Simulation summary

| compound | system | method | remark | shortest W-Ni distance [Å] | shortest W-Al distance [Å] | Bader charge of the W solute [e] | expansion normal to the boundary, relative to the clean one [Å] |
|---|---|---|---|---|---|---|---|
| W substituting for Al at the Σ9 (221)[1-10] symmetric tilt grain boundary in CsCl-type NiAl | 1.35 solute atoms per nm² | DFT-r2SCAN | a lower structure may exist | 2.46 | 2.67 | 0.03 | -0.01 |